Computed values

We ran DFT (PBEsol) on ThSiS4 in I41/a and found that its formation energy is -1.25 eV/atom.
We ran r2SCAN+U on kagome-staircase cobalt orthovanadate and found that its formation energy is -1.92 eV/atom.
We ran DFT (r2SCAN) on Ti6NiPd in P4mm and found that its formation energy is -0.24 eV/atom.
When Li2Ba2AgAsTe2 in P63mc is calculated with r2SCAN+rVV10, the formation energy is -1.30 eV/atom.
We ran DFT (r2SCAN) on ScWCN in P63mc and found that its formation energy is -1.03 eV/atom.
We ran DFT (r2SCAN) on NaAlSiO4 in I-4 and found that its formation energy is -2.98 eV/atom. When NaAlSiO4 (nepheline, P63) is measured, the formation enthalpy is -2090.4 kJ/mol (298 K).
When TiSn7O16 in C2 is calculated with r2SCAN+rVV10, the formation energy is -2.11 eV/atom.
We ran DFT (r2SCAN) on Ti5N6 in Cmmm and found that its formation energy is -1.67 eV/atom.
When BeNiF6 in P21/c is calculated with r2SCAN+rVV10, the formation energy is -2.32 eV/atom.
When Na3Ti3Mo4Si4N16 in P-3m1 is calculated with DFT (r2SCAN), the formation energy is -1.07 eV/atom.
When K3BP2 in P4/mbm is calculated with DFT (r2SCAN), the formation energy is -0.51 eV/atom.
We ran DFT (r2SCAN) on YTi31C32 in Pm-3m and found that its formation energy is -0.93 eV/atom.
We ran DFT (r2SCAN) on Ru2MnSn in Cmcm and found that its formation energy is -0.17 eV/atom.
When Sc6FePd2 in P-62m is calculated with DFT (r2SCAN), the formation energy is -0.39 eV/atom.
We ran DFT (r2SCAN) on SrLaBiZnO6 in P21 and found that its formation energy is -2.28 eV/atom.
When Na2SeS in P-3m1 is calculated with r2SCAN+rVV10, the formation energy is -1.00 eV/atom.